DFT results

r²SCAN run on ordered In0.8Al0.2N (Cm), neutral aluminum self-interstitial (Al_i), pure-element reservoirs, 30-atom supercell finished: energy of formation = 3.1 eV
HSEsol run on Sc5AuAl4 (P4/mmm), (110) slab, 9.5 Å slab (remark: doubtful: it includes the strain energy of another functional's geometry) finished: surface energy σ = 1.4 J/m^2
vdW-DF3-opt1 run on Nb8Zn2C4AsP (Imm2) (remark: doubtful: it includes the strain energy of another functional's geometry) finished: enthalpy of formation = -0.6 eV per atom
r²SCAN run on Mg4Zr4ZnCd (Cmmm) finished: electronic density of states near the Fermi level (within about 0.4 eV) = 0.772 states/eV per atom, enthalpy of mixing ΔH_mix from the I4/mmm end members Mg2Zr2Zn and Mg2Zr2Cd = 14.95 meV atom⁻¹
r²SCAN run on MnPd3 (P63/mmc), neutral palladium-on-manganese antisite (PdMn), palladium-rich, 24 atoms/cell finished: energy of formation = -0.1 eV
SCAN+rVV10 run on In2Ga3AlSb6 (Pm), neutral missing gallium atom (VGa) (site 2 of 3), pure-element reservoirs, 24-atom supercell (remark: doubtful: it includes the strain energy of another functional's geometry) finished: energy of formation = 2.3 eV
r2SCAN+D3(BJ) run on NaBiHf2O6 (C2/m) finished: computed maximum bandgap in the neighbourhood of the Fermi energy = 3.611 eV, computed E_LUMO − E_HOMO = 3.611 eV
r²SCAN run on Hf4NbCN4 (R3m), neutral Hf vacancy (site 1 of 4), 30-atom cell finished: electronic density of states near the Fermi level (within about 0.4 eV) = 0.234 states/eV per atom
r2SCAN+D3(BJ)-ATM run on TiSe2 (titanium diselenide) (C2/m), tantalum substitutional on titanium (TaTi), on 1 of 12 sublattice sites finished: electronic density of states near the Fermi level (within about 0.4 eV) = 0.343 states/eV per atom
HSE run on Mg2AuZn3 (Fmmm), neutral gold-on-magnesium antisite (AuMg) (next to 2 Au, 2 Mg and 10 Zn), pure-element reservoirs, 36-atom supercell (remark: doubtful: it includes the strain energy of another functional's geometry) finished: energy of formation = 0.1 eV
LDA run on MgB (R-3m), (11-20) slab, 7.8 Å slab (remark: doubtful: it includes the strain energy of another functional's geometry) finished: surface energy σ = 1.8 J/m^2
rVV10 run on In2S3 (indium(III) sulfide) (P1), tellurium substitutional on sulfur (TeS) (site 2 of 3), on 1 of 21 sublattice sites finished: substitution energy = 1.1 eV
HSE run on Cu2ZnSiS4 (Pmn21) finished: computed maximum bandgap in the neighbourhood of the Fermi energy = 2.672 eV, computed E_LUMO − E_HOMO = 2.672 eV; vs measured: band gap 3.04 eV (orthorhombic, wurtzite-derived)
vdW-DF3-opt2 run on ordered CdSe0.125Te0.875 (P3m1), phosphorus substitutional on tellurium (PTe) (site 1 of 7), on 1 of 21 sublattice sites finished: computed E_LUMO − E_HOMO = 0.000 eV
rVV10 run on AuInTe2 (Pccm) finished: cell volume per atom = 34 Å^3/atom
r²SCAN run on NaAlSe2 (I-42d), (110) slab, 9.4 Å slab finished: conduction band minimum below the vacuum level = 2.5 eV
PBEsol+D3(BJ) run on Na2CaSnBr6 (R3), mercury substitutional on sodium (HgNa) (site 2 of 2), on 1 of 6 sublattice sites finished: substitution energy = 3.6 eV
TM run on PtSbAs (P21/c), (001) slab, 9.4 Å slab finished: computed E_g = 0.0 eV
PBEsol+D3(BJ) run on LaUAs2 (P4/mmm), (110) slab, 8.8 Å slab finished: electronic density of states near the Fermi level (within about 0.2 eV) = 2.023 states/eV per atom, spin polarization around the Fermi energy = 80.20 %, maximum local spin moment = 2.173 μB
r²SCAN run on Rh2O3(II)-type iron(III) oxide, (100) slab, 10.3 Å slab finished: surface energy σ = 1.0 J/m^2; vs measured: Fe2O3 (haematite, R-3c): mean surface energy 1.357 J/m² (surface free energy in vacuo)
GGA-PBEsol run on CoVO4 (Cmcm), (100) slab, 8.1 Å slab (remark: doubtful) finished: total magnetic moment per atom = 0.2 μB/atom
MACE-MPA-0+D3(BJ) (machine-learned potential) run on Hg4Sr3ZnO8 (R-3m) finished: enthalpy of formation = -1.6 eV per atom
HSEsol run on Zn3S2Te (Imm2) finished: computed E_g (direct) = 2.009 eV
r2SCAN+SOC run on Au4Si (I-42m) (remark: doubtful: it includes the strain energy of another functional's geometry) finished: enthalpy of formation = 0.0 eV per atom